Calculated properties

Task: estimate the r2SCAN+rVV10 result for AbA/CaC/AbA-stacked 3-layer MoS2 (sites lettered from the bottom, anions in capitals, in an applied vertical field D/ε0, positive upward, atoms held fixed, steps are vacuum above minus below, without the applied field's own drop) (remark: not checked against measurements).
Answer: electrostatic potential step at 2 V/nm 3079.4 mV